Calculated properties

According to r²SCAN+rVV10, an F atom (in F3W; bonded to W; accepting an H bond from O; one of 3 alike) of the adsorbed product of the step O-H* + (O)2WF4* → (O)3WF3* + HF (earlier: WF6 binds at O-H and loses F as HF, then the grafted group loses F as HF to another O-H) on amorphous SiO2 with 4.1 OH per nm² (coverage 0.69 per nm²) (remark: one small patch, and a learned potential made the glass; the surface is metastable, as it has a lower form; the product may have lower forms) has a bond length F-W of 1.88 Å, a hydrogen-bond length from H to its acceptor (accepted from O) of 1.95 Å and a height above the adsorbate-free surface's top heavy atom of 1.1 Å.
At the r²SCAN+rVV10 level, an F atom (in F4HOW; bonded to W; accepting an H bond from O; one of 4 alike) of the adsorbed product of the step O-WF5* + H2O → O-WF4(OH)* + HF (earlier: WF6 binds at O-H and loses F as HF) on OH-terminated amorphous InGaZnO<sub>4</sub> (6.9 OH nm⁻²) (surface coverage 0.86 nm⁻²) (remark: one small patch, and a learned potential made the glass; the surface is metastable, as it has a lower form; the product may have lower forms) shows a bond length F-W of 1.90 Å, a hydrogen-bond length from H to its acceptor (accepted from O) of 1.93 Å and a height above the adsorbate-free surface's top heavy atom of 0.6 Å.
At the r²SCAN+rVV10 level, an F atom (bonded to W, and to Mg of the surface; one of 4 alike) of intact adsorbed WF6 on bare MgO(100) (coverage 0.71 per nm²) (remark: a bond of the surface opens) shows a bond length F-W of 1.93 Å, a bond length F-Mg (to the surface) of 2.06 Å and a height above the adsorbate-free surface's top heavy atom of 2.1 Å.
At the r²SCAN+rVV10 level, an F atom (bonded to W, and to Hf of the surface; one of 2 alike) of intact adsorbed WF6 on bare monoclinic HfO2(-111) (coverage 0.76 per nm²) (remark: at best metastable, as a reacted form is lower) shows a bond length F-W of 2.14 Å, a bond length F-Hf (to the surface) of 2.12 Å and a height above the adsorbate-free surface's top heavy atom of 0.6 Å.
According to r²SCAN+rVV10, an F atom (bonded to W of the surface; one of 2 alike) of reacted SF6 (split into FS (on W) and 5 × F (on W)) on bare W(110) (coverage 0.88 per nm²) (remark: other products may be lower) has a bond length F-W (to the surface) of 1.88 Å and a height above the adsorbate-free surface's top heavy atom of 2.1 Å.
According to r²SCAN+rVV10, an F atom (in F5W; bonded to W) of the adsorbed product of the step O-H* + WF6 → O-WF5* + HF on hydroxyl-covered (0001) face of alpha-Al<sub>2</sub>O<sub>3</sub> bearing 15.3 bridged OH groups per square nanometre (surface coverage 0.73 nm⁻²) (remark: the product may have lower forms) has a bond length F-W of 1.89 Å and a height above the adsorbate-free surface's top heavy atom of 4.2 Å.
According to r²SCAN+rVV10, an F atom (in F5H5HfN3W; bonded to W) of the adsorbed product of the step Hf-N-H* + WF6 → Hf-N-WF5* + HF (earlier: HfCl4 binds at N-H and loses Cl as HCl, then NH3 replaces the grafted group's Cl with NH2, releasing HCl (three times)) on β-Si<sub>3</sub>N<sub>4</sub>(0001) termination carrying 6.0 NH<sub>2</sub> + 6.0 NH per nm² (surface coverage 0.67 nm⁻²) (remark: the product may have lower forms) has a bond length F-W of 1.93 Å and a height above the adsorbate-free surface's top heavy atom of 4.1 Å.
At the r²SCAN+rVV10 level, an F atom (in F5W; bonded to W, and to Al of the surface; one of 2 alike) of reacted WF6 (split into F5W (on Al) and F (on Al)) on clean Al(111) surface (surface coverage 0.91 nm⁻²) (remark: other products may be lower) shows a bond length F-W of 2.29 Å, a bond length F-Al (to the surface) of 1.75 Å and a height above the adsorbate-free surface's top heavy atom of 2.0 Å.